We ran HSE06 hybrid DFT on the (100) surface of U2Pt2In (P4/mbm) (7.7 Å film) (remark: not the ground state; doubtful: it includes the strain energy of another functional's geometry) and found that its surface energy per unit area is 1.7 J m⁻².

When a Ca dopant on a Ba site (CaBa) (site 1 of 2) in orthorhombic Ba₃LaTe₄ (Cmmm) (1-in-12 replacement) is calculated with r2SCAN+D3(BJ)-ATM+SOC (remark: doubtful: it includes the strain energy of another functional's geometry), the substitutional energy is 1.0 eV.

We ran WC on the (110) tetragonal BaAu₂InSn surface (P4/nmm) (7.3 Å thick) (remark: doubtful: it includes the strain energy of another functional's geometry) and found that its surface energy per unit area is 0.9 J m⁻².

When a neutral Sc-on-Sb antisite (ScSb) in hexagonal ordered Sc₅Sb₁.₅As₁.₅ (P6̄2m) (pure-element reservoirs, 32-atom supercell) is calculated with HSE06 hybrid DFT (remark: doubtful: it includes the strain energy of another functional's geometry), the formation energy E_f is 3.8 eV.

When a neutral Sr-on-Rb antisite (SrRb) in tetragonal Rb₂SrCdAs₂ (P4̄m2) (pure-element reservoirs, 24-atom supercell) is calculated with HSE06 hybrid DFT (remark: doubtful: it includes the strain energy of another functional's geometry), the formation energy E_f is 0.1 eV.

We ran DFT (PBEsol) on a neutral Pd monovacancy (VPd) (11-fold site) in tetragonal MnPd₅As (P4/mmm) (pure-element reservoirs, 28-atom supercell) and found that its formation energy E_f is 1.5 eV.

We ran DFT-LDA on a neutral Rh interstitial in Mg2RhAl4Ge2 (C2/m) (36-atom cell, from the pure elements) (remark: doubtful: it includes the strain energy of another functional's geometry) and found that its formation energy E_f is -1.6 eV.

We ran TASK on rhombohedral ordered Hf₀.₇₅Ti₀.₂₅S₂ (R3̄m) and found that its computed min. direct gap is 1.351 eV.

When cubic Ba₂TiFeO₆ (Fm3̄m) is calculated with DFT (PBEsol), the near-Fermi-level density of states (DOS, window half-width ≈ 0.4 eV) is 0.347 states/eV per atom and the degree of spin polarisation around E_F is -75.76 %.

We ran MACE-MPA-0 (machine-learned potential) on orthorhombic MgPt₄Ni₂Pd₂ (Imm2) and found that its Voigt–Reuss–Hill shear modulus is 69.84 GPa, its Hill Young's modulus E_H is 185.5 GPa, its max. Γ phonon freq. (computed cell) is 304.1 cm⁻¹, its alloy formation enthalpy from the I4/mmm parent compounds MgPt₄Pd₄ and MgPt₄Ni₄ is 12.87 meV per atom, its VRH Poisson's ratio is 0.328 and its longitudinal wave velocity of the polycrystalline aggregate is 4.369 km s⁻¹.

We ran r2SCAN50 on a Cu dopant on an Ag site (CuAg) in tetragonal MgAg₂SiSe₄ (I4̄2m) (dopant: Cu, 25%) and found that its computed widest DOS gap near the Fermi level E_F is 4.404 eV and its computed electronic gap between occupied and empty levels is 4.404 eV.

We ran MACE-MPA-0 (machine-learned potential) on the (11-20) surface of Sr2RhGa (R3m) (8.6 Å film) and found that its surface energy per unit area is 0.5 J m⁻².